| Crystal | Case | Theory | Remark | Result |
|---|---|---|---|---|
| a shorted capacitor of tetragonal (P4mm) PbZr0.5Ti0.5O3 (001) between Rh-ended RhAl(001) electrodes | 17 cation planes thick, ending in (Zr,Ti)O2, ordered alloy, CsCl-type RhAl strained to fit the film, abrupt single-domain model, planes counted from the interface that the polarization points away from | r²SCAN+rVV10 | not checked against measurements; the electrode is strained by up to 5.2% | average cation Bader charge in cation layer 13 2.46 e; average cation Bader charge in cation layer 14 1.40 e; average cation Bader charge in cation layer 15 2.46 e; average cation Bader charge in cation layer 16 1.40 e; average cation Bader charge in cation layer 17 2.18 e |
| the reaction cyclo[CCH2CH2CHCHCH2CHCH]* + O* → cyclo[CCH2CH2CHCCH2CHCH]* + OH* on Rh(100) | - | rev-vdW-DF2 | not checked against measurements | reaction energy relative to isolated adsorbed species, without coadsorbate interactions -0.26 eV |